Simulation summary

compound	symmetry	system	method	remark	result
triclinic InAsO4·H2O	P-1	(001) surface, O termination above O and InH, from the bulk band edges	r²SCAN	-	CBM depth below vacuum 4.66 eV
BaMg5As4	P-3m1	Al on Mg's site, site 2d at 1/3 2/3 0.21	DD-RSH-CAM	-	(0/+) defect level above the top of the valence band 1.47 eV; (0/+) defect level below the bottom of the conduction band 0.02 eV
hexagonal LaVGe3	P63/mmc	(0001) surface, LaGe3 termination above V	r²SCAN	-	E_vac − E_F 3.63 eV
orthorhombic Te2SO7	Pmn21	Li in an interstitial position (Li_i), at the chemical potential limit most favorable to the defect	r2SCAN+rVV10 with HSE06 band edges	further charges may be stable; The perfect crystal gains by a distortion that a defect or a carrier set off in another calculation, so it is probably unstable at 0 K, and these numbers are for the undistorted form	energy of defect formation with the Fermi level at the gap centre 0.72 eV
K-phase YSiO2N	C2/c	Zr on the Y site (Zr_Y), 4e site, x = 0, y = 0.01, z = 0.25, in the growth limit that most favours the defect	r2SCAN with HSE06 band edges	By its imaginary polar vibration the perfect crystal would distort at 0 K, and these numbers are for the undistorted form	E_f(q = +1, E_F = E_VBM) -2.53 eV; E_f(q = 0, E_F = E_VBM) 2.20 eV; E_f(q = -2, E_F = E_VBM) 12.25 eV; E_f(q = -3, E_F = E_VBM) 17.10 eV
tetragonal Nd4Ni3O8	I4/mmm	(001) surface, half a layer of NiO2 termination above Nd, from the bulk band edges	r2SCAN+U	4f levels left out	CBM depth below vacuum 4.15 eV
Ca2CrSbO6	P21/c	(001) surface, ending in 2 O over CrSb, from the bulk band edges	HSE06	-	CBM depth below vacuum 2.86 eV
InSb2S4F	C2/m	(20-1) surface, ending in S over Sb	r2SCAN+rVV10	-	calculated forbidden gap width at the crystal surface 1.11 eV
BeSe	P42/mnm	(001) surface, ending in BeSe over BeSe, from the bulk band edges	HSE06	-	CBM depth below vacuum 2.57 eV
BaBiO2I	Cmcm	(130) surface, ending in BaBiO2I over BaBiO2I, from the bulk band edges	r²SCAN	-	valence band maximum below the vacuum level 5.32 eV
SrV2(P2O7)2	P-1	-	r2SCAN+U	-	energy above the hull (EAH) 0.0 meV per atom; density 3.44 g cm⁻³
monoclinic Cs3BP2	C2/c	B/Cs site exchange, charge: 0	r2SCAN+rVV10	ends as another defect, in which an exchanged atom lies far from the site that it was given	antisite pair formation energy (nearby sites) 3.92 eV